Calculated properties

| formula | space group | method | result |
|---|---|---|---|
| C12H18MoN6O3 | R-3, rhombohedral | r2SCAN+rVV10 | conduction-band effective mass parallel to the ab plane 17 m₀; c-axis electron effective mass 10 m₀ |
| Tl2SrThCl8 | Pmmm, orthorhombic | r2SCAN+rVV10 | electron effective mass along [100] 3.8 m₀ |
| CsYGe2Cl8 | P-1, triclinic | r2SCAN+rVV10 | m_e* at 12° from a 0.50 m₀; electron effective mass along an axis tilted 3 degrees from [111] 2.3 m₀; electron effective mass along an axis tilted 7 degrees from [01−1] 10 m₀ |
| Co3MnO8 | P63mc, hexagonal | r2SCAN+U | conduction-band effective mass parallel to the ab plane 13 m₀; c-axis electron effective mass 10 m₀ |
| Ca2Bi2O5 | P21/c, monoclinic | r2SCAN | electron effective mass along a direction 3° from [001] 0.45 m₀; electron effective mass along the b axis 1.4 m₀; conduction-band effective mass 3° off the bc-plane normal 19 m₀ |
| Na2In2Se3S | C2, monoclinic | r2SCAN+rVV10 | m_e* at 11° from a 0.25 m₀; conduction-band effective mass normal to that direction 0.26 m₀ |
| BeSiSb2 | I-42d, tetragonal | r2SCAN+rVV10 | conduction-band effective mass parallel to the ab plane 0.32 m₀; c-axis electron effective mass 0.50 m₀ |
| Rb3SrMg2F9 | P-3m1 | r2SCAN | conduction-band effective mass parallel to the ab plane 0.49 m₀; c-axis electron effective mass 0.50 m₀ |
| C11H14OS | P-1, triclinic | r2SCAN+rVV10 | electron effective mass along an axis tilted 6 degrees from [1−10] 3.1 m₀; electron effective mass along an axis tilted 3 degrees from [111] 8.6 m₀; electron effective mass along an axis tilted 6 degrees from [11−1] 39 m₀ |
| NaTlBeCl4 | P21/m, monoclinic | r2SCAN+rVV10 | electron effective mass along a direction 2° from [001] 0.73 m₀; electron effective mass along the b axis 1.1 m₀; conduction-band effective mass 2° off the bc-plane normal 1.1 m₀ |
| K2Zn3O4 | C2/c, monoclinic | r2SCAN | electron effective mass along the b axis 0.35 m₀; conduction-band effective mass normal to that direction 0.33 m₀ |
| CrCmO3 | Pnma, orthorhombic | r2SCAN+U | electron effective mass along the b axis 0.98 m₀; c-axis electron effective mass 1.4 m₀; electron effective mass along [100] 1.4 m₀ |
| Ca2CrNbO6 | I4/m, tetragonal | r2SCAN+U | conduction-band effective mass parallel to the ab plane 0.48 m₀ |
| LaSi2P6 | Cmc21, orthorhombic | r2SCAN | c-axis electron effective mass 0.79 m₀; electron effective mass along [100] 1.1 m₀; electron effective mass along the b axis 4.0 m₀ |
| Cs2GaH5 | I4mm, tetragonal | r2SCAN | conduction-band effective mass parallel to the ab plane 1.0 m₀; c-axis electron effective mass 0.78 m₀ |
| CsAg2BiS3 | P21/c, monoclinic | r2SCAN+rVV10 | electron effective mass along the b axis 0.18 m₀; c-axis electron effective mass 0.20 m₀; m_e* (⊥ bc) 3.8 m₀ |
| C13H12ClN3O3S | P-1, triclinic | r2SCAN+rVV10 | electron effective mass along an axis tilted 17 degrees from [111] 3.9 m₀; effective electron mass along a direction 20° from [010] 5.5 m₀; electron effective mass along an axis tilted 18 degrees from [10−1] 26 m₀ |
| NaYbMnO3 | Cmcm, orthorhombic | r2SCAN+U | electron effective mass along [100] 36 m₀; c-axis electron effective mass 40 m₀ |
| Tb3FeAlS7 | P63, hexagonal | r2SCAN | c-axis electron effective mass 1.9 m₀ |
| Li2AgBr2Cl | Cmc21, orthorhombic | r2SCAN+rVV10 | c-axis electron effective mass 0.43 m₀; electron effective mass along [100] 0.44 m₀; electron effective mass along the b axis 0.45 m₀ |
| RbTlCuCl5 | C2/c | r2SCAN+rVV10 | electron effective mass along a direction 11° from [001] 1.4 m₀; conduction-band effective mass normal to that direction 0.37 m₀ |
| Y2BiIrO8 | Cmmm, orthorhombic | r2SCAN | electron effective mass along [100] 5.0 m₀; electron effective mass along the b axis 7.1 m₀; c-axis electron effective mass 11 m₀ |
| AgZnPdF6 | C2/c, monoclinic | r2SCAN | electron effective mass along the b axis 3.5 m₀; electron effective mass along an axis tilted 13 degrees from [10−1] 3.8 m₀; electron effective mass along an axis tilted 20 degrees from [101] 27 m₀ |
| C14H13AgClN5O4 | P21/m, monoclinic | r2SCAN+rVV10 | electron effective mass along an axis tilted 13 degrees from [10−1] 0.70 m₀; electron effective mass along an axis tilted 5 degrees from [101] 5.2 m₀ |
| Na3PaO4 | Fmmm | r2SCAN | c-axis electron effective mass 12 m₀; electron effective mass along [100] 28 m₀ |
| C18H18N8Pd | P-1, triclinic | r2SCAN+rVV10 | electron effective mass along an axis tilted 20 degrees from [1−11] 3.6 m₀; m_e* at 30° from a 5.2 m₀; effective electron mass along a direction 11° from [010] 11 m₀ |
| Ba8P3NCl4 | R-3m, rhombohedral | r2SCAN+rVV10 | conduction-band effective mass parallel to the ab plane 0.57 m₀; c-axis electron effective mass 0.55 m₀ |
| LiAgCl2 | P-4m2, tetragonal | r2SCAN | conduction-band effective mass parallel to the ab plane 0.45 m₀; c-axis electron effective mass 0.44 m₀ |
| C10H18O4Sn2 | P-1 | r2SCAN+rVV10 | electron effective mass along an axis tilted 11 degrees from [011] 22 m₀; electron effective mass along an axis tilted 20 degrees from [11−1] 41 m₀ |
| LiPmTe2 | R-3m, rhombohedral | r2SCAN+rVV10 | conduction-band effective mass parallel to the ab plane 0.36 m₀; c-axis electron effective mass 0.44 m₀ |
| KCaTiCl6 | C2/c, monoclinic | r2SCAN+U+rVV10 | m_e* (⊥ bc) 14 m₀; electron effective mass along the b axis 32 m₀ |
| C14H8N6S2 | P-1, triclinic | r2SCAN+rVV10 | conduction-band effective mass 23° off the bc-plane normal 4.0 m₀; conduction-band effective mass at 15° from the normal to the (001) plane 4.8 m₀; electron effective mass along an axis tilted 18 degrees from [110] 12 m₀ |